DFT results

Crystal	Case	Theory	Remark	Result
amorphous In-Ga-Zn oxide (In:Ga:Zn = 1:1:4)	In atom (bonded to 5 O; 3.45 Å from the defect) at interstitial H (charge +1; as a hydroxyl; nearest metals Zn at 2.5 Å, Zn at 2.5 Å, Zn at 2.6 Å, Zn at 2.7 Å and Ga at 3.2 Å)	HSE06 on r2SCAN geometries	such values missed their lab check, which had only other elements; a learned potential made the glass	quadrupole coupling C_Q of ¹¹⁵In -268 MHz
a-InZnO (In:Zn = 2:1)	In atom (bonded to 4 O and 1 H; to 5 O without the defect; 1.82 Å from the defect) at interstitial H (charge -1; as H on metal; nearest metals Zn at 1.7 Å, In at 1.8 Å, Zn at 3.0 Å, In at 3.2 Å and In at 3.3 Å)	LAK on r2SCAN geometries	such values missed their lab check, which had only other elements; a learned potential made the glass; usually not the lowest form at this charge	quadrupole coupling C_Q of ¹¹⁵In 178 MHz
amorphous In-Ga-Zn oxide (In:Ga:Zn = 10:1:1)	In atom (bonded to 5 O; 3.81 Å from the defect) at an O vacancy (charge +2; the missing O was bonded to 3 In; nearest metals In at 1.9 Å, In at 2.2 Å, In at 2.6 Å, In at 3.5 Å and In at 3.7 Å)	r2SCAN meta-GGA	such values missed their lab check, which had only other elements; a learned potential made the glass; the structure isn't a minimum in HSE06; includes a lasting rearrangement of the glass; the sign means little, as η is near 1	quadrupole coupling C_Q of ¹¹⁵In -203 MHz; field-gradient asymmetry η 0.95
low-density amorphous InGaZnO4 (4.75 g/cm³)	In atom (bonded to 5 O; 2.79 Å from the defect) at interstitial H (charge -1; as H on metal; nearest metals In at 1.9 Å, In at 2.1 Å, In at 2.8 Å, In at 2.8 Å and Zn at 2.9 Å)	LAK on r2SCAN geometries	such values missed their lab check, which had only other elements; a learned potential made the glass; the structure isn't a minimum in HSE06; usually not the lowest form at this charge; the sign means little, as η is near 1	quadrupole coupling C_Q of ¹¹⁵In -142 MHz
amorphous mixed oxide of indium, gallium and zinc in the atomic proportions 3:1:1	In atom (bonded to 5 O; to 6 O without the defect; 2.44 Å from the defect) at an O vacancy holding one H (charge +1; as H on metal; the missing O was bonded to 3 In and 1 Ga; nearest metals Ga at 2.0 Å, In at 2.3 Å, In at 2.4 Å, In at 2.5 Å and In at 2.9 Å)	HSE06 on r2SCAN geometries	such values missed their lab check, which had only other elements; a learned potential made the glass	quadrupole coupling C_Q of ¹¹⁵In 210 MHz
amorphous mixed oxide of indium, gallium and zinc in the atomic proportions 1:1:2	In atom (bonded to 6 O; 3.42 Å from the defect) at an O vacancy holding two H (charge 0; as two H on metals; the missing O was bonded to 3 In and 1 Zn; nearest metals In at 2.1 Å, Zn at 2.3 Å, In at 2.5 Å, In at 2.6 Å and Zn at 3.4 Å)	LAK on r2SCAN geometries	such values missed their lab check, which had only other elements; a learned potential made the glass; includes a lasting rearrangement of the glass	quadrupole coupling C_Q of ¹¹⁵In 169 MHz
amorphous mixed oxide of indium, gallium and zinc in the atomic proportions 4:2:3	In atom (bonded to 6 O; 3.69 Å from the defect) at an O vacancy (charge +2; the missing O was bonded to 2 In and 1 Ga; nearest metals In at 2.3 Å, In at 2.3 Å, Ga at 2.4 Å, Zn at 2.6 Å and Zn at 3.4 Å)	r2SCAN meta-GGA	such values missed their lab check, which had only other elements; a learned potential made the glass	quadrupole coupling C_Q of ¹¹⁵In -174 MHz; field-gradient asymmetry η 0.32
non-crystalline In2O3	In atom (bonded to 5 O at 2.08 to 2.27 Å) (the higher in coupling of 2 such), defect-free, melt-quenched sample 2	LAK on r2SCAN geometries	such values missed their lab check, which had only other elements; a learned potential made the glass	quadrupole coupling C_Q of ¹¹⁵In 168 MHz
amorphous In-Ga-Zn oxide (In:Ga:Zn = 5:1:6)	In atom (bonded to 6 O; to 5 O without the defect; 3.48 Å from the defect) at interstitial H (charge +1; as a hydroxyl; nearest metals Zn at 2.5 Å, In at 2.6 Å, In at 2.7 Å, In at 3.1 Å and Ga at 3.2 Å)	HSE06 on r2SCAN geometries	such values missed their lab check, which had only other elements; a learned potential made the glass	quadrupole coupling C_Q of ¹¹⁵In -324 MHz
amorphous mixed oxide of indium, gallium and zinc in the atomic proportions 5:1:3	In atom (bonded to 6 O at 2.07 to 2.31 Å), defect-free, melt-quenched sample 3	HSE06 on r2SCAN geometries	such values missed their lab check, which had only other elements; a learned potential made the glass	quadrupole coupling C_Q of ¹¹⁵In 270 MHz
amorphous mixed oxide of indium, gallium and zinc in the atomic proportions 2:1:1	In atom (bonded to 6 O; 3.20 Å from the defect) at interstitial H (charge -1; as a hydroxyl; nearest metals In at 2.5 Å, Zn at 2.6 Å, Ga at 2.6 Å, In at 2.6 Å and In at 3.0 Å)	HSE06 on r2SCAN geometries	such values missed their lab check, which had only other elements; a learned potential made the glass; it may ionize in a larger cell; metals trap two of the electrons, and in HSE06 such forms are almost never as stable as charge +1; includes a lasting rearrangement of the glass	quadrupole coupling C_Q of ¹¹⁵In -152 MHz
amorphous mixed oxide of indium, gallium and zinc in the atomic proportions 1:2:1	In atom (bonded to 6 O; 3.80 Å from the defect) at an O vacancy (charge +2; the missing O was bonded to 1 In, 2 Ga and 1 Zn; nearest metals Ga at 2.4 Å, Zn at 2.5 Å, In at 2.5 Å, Ga at 2.8 Å and Ga at 3.6 Å)	r2SCAN meta-GGA	such values missed their lab check, which had only other elements; a learned potential made the glass	quadrupole coupling C_Q of ¹¹⁵In -86 MHz; field-gradient asymmetry η 0.27